Relaxed structures from a DFT study of P on Si's site next to interstitial O in SiC (P63mc); 4H polytype

They can include metastable forms, forms that only their symmetry keeps from distorting, and reference structures, such as a clean host or a free molecule. Many lattices were held, and may come from another functional. Learned potentials proposed many of the starting structures, and made any amorphous part.

A supercell with the defect (48 C, 1 O, 1 P and 47 Si atoms, charge -1), relaxed in r2SCAN:
97
Lattice="9.2337 5.3311 0 -9.2337 5.3311 0 0 5.3311 10.0772" pbc="T T T"
Si -1.622 2.635 0.046
Si 1.516 2.657 0
Si 4.609 2.685 0.002
P 6.156 5.429 0.041
Si -1.53 8.017 0.002
Si 1.562 7.988 0
Si 4.699 7.966 0.045
O 6.154 7.1 0.655
C 1.553 2.664 1.892
C 6.156 5.211 1.919
C -6.167 5.343 1.89
C -3.077 5.329 1.89
C 0.012 5.344 1.89
C 3.082 5.331 1.89
C -4.626 7.977 1.891
C -1.529 7.977 1.891
C 1.526 7.995 1.891
C -0.004 10.662 1.891
C -1.441 2.725 1.977
C 4.517 8.057 1.978
Si 6.156 7.126 2.437
Si 0.021 1.789 2.544
Si 1.543 4.44 2.516
Si 4.603 4.407 2.53
Si -4.637 4.46 2.54
Si -1.517 4.46 2.54
Si -6.16 7.105 2.515
Si -3.077 7.101 2.515
Si 0.005 7.104 2.515
Si 3.058 7.12 2.543
Si -1.523 9.739 2.531
Si 1.538 9.77 2.516
C 1.542 4.436 4.412
C -1.537 4.457 4.429
C -6.155 7.107 4.412
C -3.077 7.113 4.411
C 0.002 7.107 4.412
C 3.069 7.099 4.436
C 6.157 7.112 4.394
C -4.619 9.772 4.418
C -1.534 9.772 4.418
C 1.538 9.767 4.411
C 4.618 9.788 4.429
C 0.011 12.431 4.437
Si -3.077 5.338 5.038
Si 0.007 5.33 5.034
Si 3.077 5.328 5.047
Si -7.691 7.994 5.046
Si -4.617 7.996 5.039
Si -1.537 7.996 5.04
Si 1.536 7.994 5.046
Si 4.626 7.997 5.028
Si 7.687 7.997 5.028
Si -3.077 10.684 5.019
Si 0.003 10.659 5.047
Si 3.072 10.661 5.033
C 0.015 5.325 6.909
C -4.617 7.991 6.923
C -1.54 7.991 6.923
C 1.532 7.995 6.931
C 4.618 8.006 6.929
C -6.152 10.658 6.933
C -3.078 10.68 6.896
C -0.005 10.658 6.933
C 3.061 10.656 6.908
C 6.155 10.665 6.917
C -1.541 13.337 6.929
C 1.545 13.326 6.931
Si -1.528 6.202 7.529
Si -3.079 8.912 7.539
Si 4.603 11.533 7.527
Si 1.541 6.217 7.558
Si -6.148 8.881 7.576
Si -0.01 8.881 7.577
Si 3.07 8.883 7.557
Si 6.155 8.902 7.564
Si 1.535 11.548 7.557
Si -4.613 11.559 7.553
Si -1.544 11.56 7.552
Si 0.005 14.215 7.557
C -1.498 6.135 9.395
C -3.079 8.994 9.379
C 4.574 11.466 9.393
C -4.618 11.581 9.449
C -1.538 11.582 9.449
C 1.538 6.212 9.452
C -6.136 8.873 9.461
C -0.022 8.873 9.462
C 3.056 8.868 9.454
C 6.155 8.957 9.479
C 1.539 11.544 9.452
C 0.019 14.2 9.454
Si 3.056 10.633 10.071
Si -6.144 10.653 10.074
Si -3.077 10.692 10.062
Si -0.01 10.654 10.074
Si 0.021 15.965 10.071

A supercell with the defect (48 C, 1 O, 1 P and 47 Si atoms, charge -1), relaxed in HSE06:
97
Lattice="9.2337 5.3311 0 -9.2337 5.3311 0 0 5.3311 10.0772" pbc="T T T"
Si -1.623 2.634 0.045
Si 1.515 2.657 0
Si 4.61 2.687 0.002
P 6.156 5.432 0.042
Si -1.531 8.018 0.002
Si 1.562 7.988 0
Si 4.7 7.965 0.045
O 6.154 7.099 0.653
C 1.553 2.664 1.893
C 6.156 5.212 1.915
C -6.167 5.343 1.89
C -3.078 5.329 1.89
C 0.012 5.343 1.89
C 3.082 5.331 1.891
C -4.626 7.977 1.891
C -1.53 7.978 1.891
C 1.526 7.995 1.892
C -0.004 10.662 1.891
C -1.442 2.724 1.976
C 4.519 8.056 1.977
Si 6.156 7.125 2.434
Si 0.022 1.788 2.544
Si 1.542 4.439 2.516
Si 4.603 4.408 2.53
Si -4.637 4.46 2.539
Si -1.517 4.46 2.539
Si -6.16 7.105 2.515
Si -3.077 7.101 2.516
Si 0.005 7.104 2.516
Si 3.058 7.119 2.544
Si -1.523 9.739 2.53
Si 1.538 9.77 2.516
C 1.542 4.436 4.412
C -1.537 4.457 4.429
C -6.155 7.107 4.412
C -3.077 7.113 4.411
C 0.002 7.107 4.413
C 3.069 7.099 4.437
C 6.157 7.112 4.392
C -4.619 9.772 4.418
C -1.535 9.772 4.418
C 1.538 9.767 4.411
C 4.618 9.788 4.429
C 0.011 12.431 4.437
Si -3.077 5.338 5.037
Si 0.007 5.33 5.034
Si 3.077 5.327 5.047
Si -7.691 7.994 5.046
Si -4.617 7.996 5.039
Si -1.537 7.996 5.039
Si 1.536 7.994 5.046
Si 4.626 7.997 5.027
Si 7.687 7.997 5.028
Si -3.077 10.684 5.018
Si 0.003 10.658 5.047
Si 3.072 10.661 5.033
C 0.015 5.325 6.91
C -4.617 7.991 6.923
C -1.54 7.991 6.923
C 1.532 7.995 6.932
C 4.618 8.006 6.929
C -6.152 10.658 6.934
C -3.078 10.679 6.896
C -0.005 10.658 6.934
C 3.062 10.656 6.909
C 6.155 10.665 6.916
C -1.541 13.337 6.93
C 1.545 13.326 6.932
Si -1.528 6.202 7.529
Si -3.079 8.911 7.538
Si 4.604 11.533 7.527
Si 1.541 6.217 7.558
Si -6.148 8.881 7.577
Si -0.01 8.881 7.577
Si 3.07 8.884 7.557
Si 6.155 8.903 7.566
Si 1.535 11.548 7.558
Si -4.613 11.559 7.553
Si -1.545 11.56 7.553
Si 0.005 14.215 7.557
C -1.501 6.134 9.397
C -3.079 8.993 9.38
C 4.578 11.465 9.395
C -4.617 11.582 9.449
C -1.539 11.583 9.449
C 1.538 6.212 9.452
C -6.134 8.872 9.461
C -0.024 8.872 9.462
C 3.056 8.868 9.454
C 6.155 8.963 9.481
C 1.539 11.544 9.452
C 0.019 14.201 9.454
Si 3.056 10.633 10.071
Si -6.144 10.653 10.073
Si -3.077 10.692 10.062
Si -0.011 10.653 10.074
Si 0.021 15.965 10.071

A supercell with the defect (48 C, 1 O, 1 P and 47 Si atoms, charge -1), relaxed in PBEsol:
97
Lattice="9.2337 5.3311 0 -9.2337 5.3311 0 0 5.3311 10.0772" pbc="T T T"
Si -1.616 2.637 0.043
Si 1.515 2.656 0
Si 4.61 2.687 0.001
P 6.156 5.424 0.04
Si -1.531 8.018 0.001
Si 1.562 7.987 0
Si 4.693 7.968 0.043
O 6.153 7.1 0.657
C 1.553 2.664 1.892
C 6.156 5.209 1.917
C -6.167 5.343 1.889
C -3.077 5.329 1.89
C 0.012 5.343 1.889
C 3.082 5.331 1.891
C -4.626 7.976 1.89
C -1.53 7.977 1.89
C 1.525 7.994 1.891
C -0.003 10.662 1.892
C -1.441 2.724 1.978
C 4.517 8.056 1.979
Si 6.156 7.124 2.446
Si 0.023 1.786 2.545
Si 1.542 4.439 2.515
Si 4.602 4.406 2.531
Si -4.637 4.462 2.54
Si -1.517 4.462 2.54
Si -6.16 7.105 2.515
Si -3.077 7.101 2.515
Si 0.005 7.104 2.515
Si 3.056 7.118 2.545
Si -1.522 9.738 2.531
Si 1.539 9.769 2.515
C 1.542 4.436 4.411
C -1.537 4.458 4.43
C -6.155 7.107 4.411
C -3.076 7.113 4.411
C 0.002 7.107 4.411
C 3.07 7.099 4.437
C 6.158 7.113 4.393
C -4.619 9.773 4.418
C -1.534 9.773 4.418
C 1.538 9.767 4.41
C 4.619 9.789 4.43
C 0.011 12.43 4.438
Si -3.077 5.339 5.038
Si 0.008 5.33 5.033
Si 3.076 5.327 5.047
Si -7.69 7.994 5.046
Si -4.617 7.996 5.039
Si -1.537 7.996 5.039
Si 1.536 7.994 5.046
Si 4.626 7.998 5.028
Si 7.688 7.998 5.028
Si -3.077 10.684 5.018
Si 0.004 10.658 5.048
Si 3.071 10.661 5.032
C 0.016 5.325 6.909
C -4.617 7.991 6.923
C -1.541 7.991 6.923
C 1.531 7.995 6.932
C 4.618 8.006 6.929
C -6.152 10.658 6.934
C -3.078 10.68 6.895
C -0.005 10.657 6.934
C 3.061 10.656 6.907
C 6.155 10.665 6.917
C -1.541 13.337 6.929
C 1.545 13.326 6.932
Si -1.528 6.202 7.528
Si -3.079 8.911 7.536
Si 4.603 11.534 7.526
Si 1.541 6.217 7.558
Si -6.149 8.881 7.576
Si -0.01 8.881 7.577
Si 3.07 8.884 7.557
Si 6.155 8.903 7.566
Si 1.535 11.549 7.557
Si -4.613 11.559 7.552
Si -1.545 11.56 7.552
Si 0.005 14.216 7.557
C -1.5 6.133 9.397
C -3.079 8.993 9.379
C 4.577 11.464 9.394
C -4.617 11.582 9.449
C -1.538 11.583 9.449
C 1.538 6.213 9.452
C -6.135 8.873 9.461
C -0.024 8.873 9.462
C 3.056 8.867 9.454
C 6.155 8.963 9.481
C 1.539 11.544 9.452
C 0.019 14.2 9.454
Si 3.056 10.633 10.072
Si -6.144 10.654 10.073
Si -3.077 10.693 10.063
Si -0.01 10.654 10.073
Si 0.022 15.964 10.072

A supercell with the defect (48 C, 1 O, 1 P and 47 Si atoms, charge -1), relaxed in RPBE:
97
Lattice="9.2337 5.3311 0 -9.2337 5.3311 0 0 5.3311 10.0772" pbc="T T T"
Si -1.614 2.639 0.042
Si 1.516 2.656 0
Si 4.609 2.685 0.001
P 6.156 5.42 0.038
Si -1.531 8.017 0.001
Si 1.562 7.987 0
Si 4.691 7.97 0.042
O 6.153 7.101 0.657
C 1.553 2.664 1.892
C 6.156 5.209 1.922
C -6.167 5.343 1.889
C -3.077 5.328 1.89
C 0.012 5.344 1.889
C 3.082 5.331 1.891
C -4.626 7.976 1.89
C -1.53 7.977 1.89
C 1.525 7.994 1.891
C -0.004 10.662 1.892
C -1.44 2.725 1.98
C 4.516 8.057 1.98
Si 6.156 7.125 2.448
Si 0.024 1.787 2.546
Si 1.542 4.439 2.516
Si 4.601 4.406 2.532
Si -4.637 4.462 2.54
Si -1.517 4.462 2.54
Si -6.16 7.105 2.515
Si -3.077 7.101 2.515
Si 0.005 7.104 2.515
Si 3.056 7.118 2.545
Si -1.522 9.738 2.532
Si 1.538 9.769 2.515
C 1.542 4.435 4.411
C -1.538 4.458 4.43
C -6.155 7.107 4.411
C -3.077 7.114 4.411
C 0.002 7.107 4.411
C 3.069 7.099 4.438
C 6.158 7.113 4.394
C -4.619 9.773 4.419
C -1.534 9.773 4.419
C 1.538 9.766 4.41
C 4.618 9.789 4.43
C 0.011 12.43 4.438
Si -3.077 5.339 5.038
Si 0.008 5.33 5.032
Si 3.076 5.327 5.048
Si -7.69 7.994 5.046
Si -4.618 7.996 5.039
Si -1.537 7.996 5.039
Si 1.536 7.994 5.046
Si 4.625 7.998 5.028
Si 7.688 7.998 5.028
Si -3.077 10.684 5.018
Si 0.004 10.658 5.048
Si 3.071 10.661 5.031
C 0.016 5.325 6.908
C -4.617 7.991 6.923
C -1.54 7.991 6.923
C 1.531 7.995 6.932
C 4.618 8.006 6.929
C -6.152 10.658 6.934
C -3.078 10.68 6.895
C -0.005 10.657 6.934
C 3.06 10.656 6.907
C 6.155 10.665 6.917
C -1.541 13.337 6.929
C 1.545 13.326 6.932
Si -1.527 6.202 7.527
Si -3.079 8.911 7.536
Si 4.602 11.534 7.526
Si 1.541 6.217 7.558
Si -6.149 8.881 7.576
Si -0.01 8.881 7.577
Si 3.07 8.884 7.557
Si 6.155 8.901 7.564
Si 1.535 11.548 7.558
Si -4.613 11.559 7.553
Si -1.545 11.559 7.552
Si 0.005 14.216 7.557
C -1.496 6.135 9.394
C -3.079 8.995 9.377
C 4.573 11.465 9.392
C -4.618 11.581 9.448
C -1.538 11.582 9.449
C 1.539 6.213 9.452
C -6.136 8.873 9.461
C -0.023 8.873 9.462
C 3.056 8.867 9.453
C 6.155 8.957 9.479
C 1.538 11.544 9.452
C 0.019 14.2 9.454
Si 3.055 10.633 10.072
Si -6.144 10.654 10.073
Si -3.077 10.693 10.063
Si -0.01 10.654 10.073
Si 0.023 15.964 10.072
